Computed values

InAl₂As₂Sb (#8); PET-OMAD-S (machine-learned potential); E_form: -0.25 eV atom⁻¹
AuCu₂GaS₄ (#121), -2% biaxial strain in the (001) plane; PBEsol; density of states N(E) averaged over approximately E_F ± 0.2 eV: 0.627 states/eV per atom; strain energy per atom: 3.179 meV/atom; average in-plane stress (tensile positive): -1.329 GPa
Co₂Al₃ (#164), +1% biaxial strain in the (11-20) plane; MEAM (force field); volume per atom: 13.8 Å^3/atom
PtCu (#221); CHGNet 0.3.0 (machine-learned potential) (remark: doubtful: the cell is unstable against strain in DFT); elastic stiffness c11: 145.2 GPa; elastic stiffness c12: 184.1 GPa; elastic stiffness c44: 49.75 GPa
Si₂GeC₃ (#8), Cm order with 36% unlike pairs; HSE06 (remark: doubtful: it includes the strain energy of another functional's geometry); total energy with respect to the Cm configuration with 50% unlike-atom pairs: 5.671 meV/atom
RuNi₂AgCu₄ (#166); BEEF-vdW; magnetic moment: 0.23 μB/atom
NaSrPbNbO₆ (#216); MACE-MPA-0 (machine-learned potential); volume per atom: 14.4 Å^3/atom
Al₃Ni₄ (#139); r2SCAN; E_form: -0.41 eV atom⁻¹
V₅MnFe₄ (#123); WC; magnetic moment: 0.33 μB/atom
CoNi₃Si₈ (#65), +2.25% biaxial strain in the (010) plane; PBEsol; density of states N(E) averaged over approximately E_F ± 0.4 eV: 0.211 states/eV per atom; strain energy per atom: 7.472 meV/atom; average in-plane stress (tensile positive): 4.083 GPa
full-Heusler ZrCo₂Ga (#225); PBEsol+DMFT; max. long-lived d moment (PM state): 0.392 μB; largest instantaneous d-shell magnetic moment: 1.440 μB; mass enhancement factor: 1.750
TaV2C2 (R-3m); r2SCAN; volume per atom: 11.1 Å^3/atom